Crystal  Case  Functional  Remark  Result
the gas-phase dissociative electron attachment e⁻ + CFCl → CCl⁻ + F  -  r2SCAN-D4//ωB97X-D3(BJ)  not checked against measurements  thermochemical threshold energy at 0 K 3.57 eV
sinoite (disilicon dinitride oxide)  interstitial H adjacent to a B-for-Si substitution, charge -1, spin 1/2, about C1 symmetry, nucleus: O with 2 Si at 1.62 Å, 2.49 Å from the atom with the most spin  HSE  this charge is never the stable one  principal ¹⁷O hyperfine value (smallest in size) -10.4 MHz; principal ¹⁷O hyperfine value (middle in size) -10.5 MHz; principal ¹⁷O hyperfine value (largest in size) -19.8 MHz; core-polarization part of the isotropic ¹⁷O hyperfine coupling 2.05 MHz